Calculated properties

Q: What does r2SCAN meta-GGA give for an O atom (bonded to 2 In and 2 Zn; 2.83 Å from the defect) at an O vacancy (charge 0; the missing O was bonded to 1 In and 3 Zn; nearest metals Zn at 1.7 Å, In at 1.9 Å, Zn at 2.1 Å, Zn at 2.4 Å and Zn at 3.2 Å) in amorphous indium-zinc oxide (1:3 In:Zn) (remark: such values missed their lab check; a learned potential made the glass; it may ionize in a larger cell)?
A: The ¹⁷O quadrupolar coupling constant C_Q is -1.74 MHz and the asymmetry η_Q of the quadrupole coupling tensor is 0.74.

Task: estimate the r2SCAN+rVV10 result for wurtzite AlN with Be on 4.17% of the cation sites and O on 4.17% of the anion sites (stress-free, one quasi-random Al46Be2N46O2 cell, single domain).
Answer: clamped-ion piezoelectric stress constant e33 -0.43 C m⁻², internal-strain contribution to the piezoelectric constant e33 1.96 C m⁻² and elastic stiffness coefficient C33, clamped-ion contribution 473 GPa

Task: estimate the HISS result for the HfO2/Ge(001) system (interface 2, the lower (001) face of Ge against HfO2) (remark: one small model of the interface; the same calculation in HSE06 missed its lab check).
Answer: valence-band offset between Ge and amorphous HfO2, positive when the Ge VBM is higher 2.10 eV and conduction band offset, E_C(a-HfO2) − E_C(Ge) 3.33 eV

Q: What does r2SCAN+rVV10 give for anatase TiO2 ((112) film at +1% biaxial strain, space group C2/c) (remark: not checked against measurements)?
A: The avg. bond distance for Ti is 1.950 Å, the minimum first-shell bond length R_min of Ti is 1.932 Å, the effective number of neighbours coordinating titanium is 6, the largest deviation of Ti from its ideal lattice site is 0.02 Å and the largest deviation of O from its ideal lattice site is 0.02 Å.

Q: What does B2GP-PLYP-D3(BJ)//ωB97X-D3(BJ) give for the gas-phase dissociative ionization e⁻ + SiMe(NCO) → Si(NCO)⁺ + CH3 + 2 e⁻ (remark: not checked against measurements)?
A: The E_th (thermochemical, 0 K) is 9.91 eV.

Task: estimate the r2SCAN meta-GGA result for regular Zn-O bonding site near the all-amorphous interface of HfO2 on InGaZnO4 (0.4 Å into the amorphous HfO2 from interface 1, total charge 0, reaction: Zn-O + H2 → Zn-H + H-O) (remark: one path at one site in one model; not checked against measurements).
Answer: E_TS relative to neutral site + H2(g) 2.22 eV

Q: What does rev-vdW-DF2//r2SCAN+rVV10 give for the reaction Zr(hfac)3* + F* + Hhfac(g) → Zr(hfac)4* + HF(g) at the added Zr atom (originally bonded to 6 F) on β-phase ZrF4(100) with a single added ZrF4 unit (1.54 nm² cell) (remark: not checked against measurements; a state may be metastable; crowded by its periodic images)?
A: The reaction energy of the ligand's uptake is 0.66 eV.

Q: What does r2SCAN+rVV10 give for an O atom (bonded to H, and to 3 Mo of the surface) of intact adsorbed OH on adsorbate-free Mo(110) (coverage 0.89 per nm²)?
A: The d_O-H is 0.96 Å, the shortest O–Mo bond length to the surface is 2.14 Å, the d_max(O–Mo) to the surface is 2.22 Å and the vertical offset Δz from the highest non-H atom of the pre-adsorption surface is 1.4 Å.

Q: What does HSE06 hybrid DFT give for N in an interstitial position (N_i) in α-quartz SiO2 [P3_221, No. 154] (net spin 0 μB at charge +1 and 1 μB at charge 0) (remark: such values missed their lab check)?
A: The PL FWHM (0 K, electron capture, initial charge +1) is 0.79 eV.

Task: estimate the r2SCAN meta-GGA result for hexagonal Mg3Au [P6_3/mmc, No. 194] (r2SCAN structure).
Answer: Fermi velocity averaged over the Fermi surface 10.0 ×10⁵ m/s

Task: estimate the rev-vdW-DF2 result for one As atom filling a monovacancy 4.4 Å beneath the W(110) surface.
Answer: signed vertical distance of As above the clean slab's top atoms -4.51 Å, shift of As from its lattice site 0.09 Å, shortest As–W distance 2.70 Å, As Bader charge -0.54 e and maximum host-atom displacement Δr_max 0.04 Å

Task: estimate the ωB97X-D3(BJ) result for an intermediate in the gas-phase exchange of ligands between RhCl(PF3)2 and SiH2Cl2 to give RhH(PF3)2 and SiHCl3 (singlet, whose only reacting bonds are the old Rh-Cl and the new Rh-H).
Answer: Si-Cl bond distance (bond that forms during the reaction) 3.10 Å and Mayer bond order of the new Si–Cl bond made by the reaction 0.06